Computed values

| compound | symmetry | system | expt. | method | remark | result |
|---|---|---|---|---|---|---|
| AgGeSb | P63mc | on the lattice of NaGeSb | - | GGA-PBEsol | - | density of states within about 0.2 eV of the Fermi energy 0.377 states/eV per atom |
| cubic Al2 Pd1 Ru1 | #225 | - | - | GGA-PBEsol | - | atomic volume 13.4 Å^3/atom |
| trigonal Ag2 Co3 Cu3 | #156 | - | - | r²SCAN | - | atomic volume 12.8 Å^3/atom |
| zinc-blende ZnS | #216 | (110) in-plane biaxial strain of -2% | unstrained ZnS (sphalerite, F-43m): band gap = 3.6 eV | GLLB-SC | - | calculated Eg 3.65 eV |
| tetragonal Au1 Cs2 F6 Li1 | #139 | shear strain of +4.5% between the [110] and [001] directions | - | r2SCAN+D3(BJ) | - | εs 10.4 |
| rhombohedral Al1 Bi1 La1 O6 Sc1 | #146 | - | - | r²SCAN | without LO-TO splitting | top zone-centre optical mode 718 1/cm |
| rhombohedral C1 Mg1 N2 | #166 | - | - | LDA | - | atomic volume 10.6 Å^3/atom |
| orthorhombic In3 La4 Ni1 | #25 | - | - | HSE06 | - | E_f -0.48 eV atom⁻¹ |
| hexagonal Pt1 Ru5 | #189 | - | - | BEEF-vdW | - | atomic volume 14.2 Å^3/atom |
| tetragonal Al1 Cu2 In1 Se4 | #82 | - | - | LDA | - | atomic volume 22.0 Å^3/atom |
| orthorhombic Al2 N1 P1 | #26 | - | - | GGA-PBEsol | doubtful | direction-averaged optical dielectric constant 7.850; zero-frequency electronic refractive index (directional average) 2.802 |
| cubic Au2 Ga1 Mn1 | #225 | using the MnCu2Ga cell parameters | - | HSE06 | - | lowest optical-branch frequency at the BZ center (negative for an imaginary mode) 126.0 1/cm |